First-principles data

## orthorhombic Pd2GaNb (F222)
r2SCAN meta-GGA results
density: 10.10 g/cm³
mean distance to the nearest neighbour: 2.750 Å
mean distance from Pd to its 12 nearest neighbours: 2.802 Å
mean distance from Ga to its 12 nearest neighbours: 2.802 Å

## trigonal PdBaSbO6 (P312)
HSE06 hybrid DFT results
calculated band gap: 0.00 eV

## tetragonal PtCo4Sc5 (P4/mmm)
HSE06 hybrid DFT results
magnetic moment: 0.12 μB per atom

## trigonal Sc2BAlN4 (P3m1)
DFT (PBEsol) results
calculated band gap: 2.61 eV

## Hg3SeTe2 (I-4m2), -1.5% uniaxial strain along [100]
r2SCAN meta-GGA results
remark: without LO-TO splitting
highest zone-center phonon: 149 cm⁻¹

## Hf2RuCu (Fm-3m)
r2SCAN meta-GGA results
volume: 16.9 Å³ per atom

## monoclinic BaAs2 (P21/m)
HSE06 hybrid DFT results
remark: without LO-TO splitting
highest zone-center phonon: 258 cm⁻¹

## orthorhombic Al6Ir2CoTi3 (Cmmm)
SevenNet-l3i5 (machine-learned potential) results
remark: doubtful: it relaxed to a cell whose proportions differ from the given one's by over 8%
volume: 14.6 Å³ per atom

## Ga5P3Sb2 (I-4m2), on the lattice of Al5P3Sb2
HSE06 hybrid DFT results
calculated smallest direct gap: 0.997 eV

## tetragonal CuIr2Ta (I4/mmm), (001) in-plane biaxial strain of -1.6%
OFR2 results
density of states within about 0.2 eV of the Fermi level: 0.553 states/eV per atom
mean Fermi velocity: 5.340 10⁵ m/s
energy relative to the unstrained cell: 5.928 meV/atom
mean in-plane stress, positive in tension: -4.228 GPa

## monoclinic Ti2LaCsO6 (C2/m)
SevenNet-0 (machine-learned potential) results
formation energy: -3.01 eV per atom

## orthorhombic La3P2S (Immm)
HSE06 hybrid DFT results
formation energy: -2.05 eV per atom